Computed values

According to r²SCAN+SOC, Sr2Au3Ag (space group Cm, monoclinic) has a calculated band gap of 0.00 eV.
At the HISS level, the (11-20) surface of GaAl4N2As3 (space group R3m) (3.7 Å film) (remark: doubtful: the cells may differ in a second way, such as a distortion that only some of them made, so their differences needn't come from the stated change) shows a calculated band gap of 2.78 eV.
According to HSE06, the (100) surface of Zn3STe2 (space group Imm2) (12.4 Å film) has a calculated band gap of 2.76 eV.
At the WC level, Cs2TeCl4I2 (space group I4/mmm, tetragonal) shows a calculated band gap of 1.66 eV.
At the r2SCAN level, the (100) surface plane of Ag2Al (space group P4/nmm, tetragonal) (4.3 Å thick film) shows a calculated band gap of 0.00 eV.
At the HSEsol level, Nb2W2O11 (space group R-3m, rhombohedral) shows a calculated band gap of 3.65 eV.
According to HISS, Mg3Y3IrPt2 (space group P-62m) has a calculated band gap of 0.00 eV.
According to HSE06, the (100) surface plane of Al6AsSb5 (space group C2, monoclinic) (6.4 Å thick film) has a calculated band gap of 0.66 eV.
According to PBE0-1/3, Li2RaGeSe4 (space group I-42m, tetragonal) has a calculated band gap of 3.76 eV.
According to r²SCAN+D4, the (100) surface plane of Cu3InSe4 (space group I-42m, tetragonal) (5.6 Å thick film) has a calculated band gap of 0.76 eV.
According to SG4, the (100) surface plane of LaRu2SiAs (space group I4mm, tetragonal) (8.4 Å thick film) has a calculated band gap of 0.00 eV.
At the HSE06 level, Ni2Cu5 (space group Immm, orthorhombic) shows a calculated band gap of 0.00 eV.
According to r2SCAN, SrPb3V2O8 (space group Amm2) has a calculated band gap of 0.00 eV.
According to r2SCAN, the (101) surface plane of Fe5Al4Si (space group P4/mmm, tetragonal) (8.3 Å thick film) has a calculated band gap of 0.00 eV.
According to PBEsol, the (10-10) surface plane of SrScPt2Ga2 (space group P-3m1, trigonal) (11.4 Å thick film) has a calculated band gap of 0.00 eV.
At the HISS level, the (11-20) surface plane of YNi4GaAl2 (space group R-3m, rhombohedral) (6.0 Å thick film) shows a calculated band gap of 0.00 eV.